Within r²SCAN, TaSi$_{3}$C$_{2}$Ge$_{2}$ in #6 is found to have a calculated band gap of 0.00 eV.

Within LAK, GaAlN$_{2}$ in #156 ((0001)-plane biaxial strain: -2.4%) is found to have a calculated band gap of 3.50 eV.

Within GW (G0W0 from PBE), Tl$_{3}$AsS$_{3}$ in #160 (applied [0001]–[11$\bar{2}$0] shear of +4.5%) is found to have a calculated band gap of 1.27 eV.

Within PET-OMat-S+D3(BJ) (machine-learned potential), Cs$_{4}$Au$_{6}$S$_{5}$ in #157 ([11$\bar{2}$0] axis strained uniaxially by -1.5%) is found to have a strain energy per atom of 0.235 meV atom⁻¹ and a uniaxial stress (tension positive) of -0.180 GPa.

MgZnO$_{2}$ in #123 ([110] axis strained uniaxially by -3%) was studied in PBEsol, where its V/N equals 9.5 A^3/atom.

Ga$_{4}$TeSe$_{2}$S in #156 ((0001)-plane biaxial strain: -4.5%) was studied in PBE+D3(BJ) (remark: doubtful: the gap is so narrow that the bands may be crossed or inverted), where its calculated band gap equals 0.10 eV.

Within PBEsol, delafossite silver indium oxide in #166 is found to have a Voigt–Reuss–Hill shear modulus of 31.65 GPa, a polycrystalline Young's modulus (Hill) of 87.49 GPa, a C11 of 170.5 GPa, a C12 of 73.06 GPa and a C13 of 90.65 GPa.

Within LAK, L11 NiCu is found to have a magnetic moment per atom of 0.28 μB per atom.

A 2D sheet of Zr$_{2}$SnSe$_{6}$ was studied in BLYP, where its IP equals 5.45 eV.

PbAl2TiO6 in R32 (at 6 GPa) was studied in LDA, where its V/N equals 9.6 A^3/atom.

CsKAgScCl$_{6}$ in #129 was studied in PBE (remark: doubtful), where its electron effective mass m* equals 2.80 m_0.

Ga$_{2}$AlP$_{3}$ in #156 was studied in PBEsol, where its V/N equals 20.2 A^3/atom.

Within PBE, Ga$_{3}$Al$_{3}$N$_{5}$As in #8 ((010)-plane biaxial strain: +2%) is found to have a V/N of 13.1 A^3/atom.

InGa$_{3}$P$_{4}$ in #160 ((11$\bar{2}$0)-plane biaxial strain: +2.4%) was studied in r2SCAN+rVV10, where its electron effective mass m* equals 0.11 m_0.

NiSi (nickel monosilicide) in #225 was studied in PBE, where its total DOS at the Fermi energy equals 0.598 states/eV per atom and its average electron speed at the Fermi level equals 7.931 10⁵ m/s.

WP (tungsten phosphide) in #187 was studied in PBE, where its cell length a equals 3.246 angstrom, its unit-cell edge length c equals 3.212 angstrom, its volumetric mass density equals 12.17 g/cm³, its average nearest-neighbor distance ⟨d$_{NN}$⟩ equals 2.468 angstrom and its shortest W nearest-neighbor distance equals 2.468 angstrom. Experimentally, WP (Pnma) has a density of 12.4 g/cm³.

Within PET-OMat-S (machine-learned potential), La$_{2}$TaNbN$_{4}$ in #187 is found to have a C44 of 120.7 GPa.

A free-standing 2D crystal of niobium tungsten telluride NbWTe4 (+3% uniaxial strain in its plane, at right angles to a shortest lattice vector) was studied in PBEsol, where its D(E) averaged from about 0.2 eV below to about 0.2 eV above E$_{F}$ equals 0.708 states/eV per atom, its strain energy per atom equals 7.211 meV atom⁻¹ and its σ$_{2D}$ (uniaxial, tensile positive) equals 2.194 N/m.

ZnGe$_{2}$HfO$_{5}$ in #156 was studied in HSE06 (remark: doubtful: the step to a band edge, which was taken from another method's bands, may not hold here), where its calculated band gap equals 1.45 eV.

Within PBEsol, GeSiO$_{4}$ in #65 ([100] axis strained uniaxially by -0.75%) is found to have a cell length a of 6.017 angstrom, a b-axis lattice constant of 6.125 angstrom, a unit-cell edge length c of 2.793 angstrom, a volumetric mass density of 5.315 g/cm³, an average nearest-neighbor distance ⟨d$_{NN}$⟩ of 1.803 angstrom and a shortest Si–X distance (X in the first shell) of 1.785 angstrom.

Hf$_{3}$SiO$_{8}$ in #71 ((100)-plane biaxial strain: -2.25%) was studied in LDA, where its orientationally averaged effective hole mass (harmonic average) equals 1.647 m_0.

RbPbBr2I in P4/mmm was studied in PET-OMAD-S (machine-learned potential) (remark: without LO-TO splitting), where its ω$_{max}$(Γ) equals 96 cm⁻¹.

Within PBE+U, CaV$_{2}$B$_{2}$O$_{7}$ in #167 is found to have a cell length a of 5.011 angstrom and a unit-cell edge length c of 49.64 angstrom.

cubic strontium titanate in #221 was studied in PBEsol, where its transverse wave speed c$_{T}$ in a polycrystalline solid equals 4.773 km s⁻¹ and its Debye temperature Θ$_{D}$ from the average sound velocity equals 691.4 K. In experiments on SrTiO3 (Pm-3m), the transverse speed of sound is 4.778 km/s (perovskite, 298 K, Hill average of single-crystal elastic constants, ultrasonic pulse) and the Debye temperature is 490 K.